Computed values

borophosphosilicate glass with a 3:2:14 molar ratio of boron to phosphorus to silicon (model composition Si$_{28}$B$_6$P$_4$O$_{75}$), reaction Si-O + H2S → Si-SH + H-O of one molecule with one Si-O bond, at one 1.6 Å bond selected for low product energy, attacked Si coordinated by 4 O, leaving O by 1 B and 1 Si, Si–O–B angle 140° / transition-state theory on r²SCAN+rVV10 (remark: not checked against measurements; the glass is a bond-switching model; no tunnelling or back reaction) / log10 of the prefactor in s⁻¹ (including the zero-point term, 25 °C): 12.6 / log10 of the rate constant in s⁻¹ (once the molecule is beside the bond, 400 °C): -5.9 / log10 of the rate per bond in s⁻¹ (in equilibrium with the gas at 1 bar, 400 °C): -10.6 / log10 of the prefactor in s⁻¹ (including the zero-point term, 400 °C): 12.0 / log10 of the rate constant in s⁻¹ (once the molecule is beside the bond, 900 °C): 1.5 / log10 of the rate per bond in s⁻¹ (in equilibrium with the gas at 1 bar, 900 °C): -3.9